Zr3Cd2B4 (space group P-3m1) by r²SCAN -> compression modulus 135 GPa